Calculated properties

TaRu2Rh [#123], neutral Rh-on-Ta antisite defect (RhTa), 32-atom host supercell | r²SCAN | avg. 1NN radial relaxation around the defect (+ outward, − inward): -0.042 Å | maximum atomic displacement in the host lattice: 0.048 Å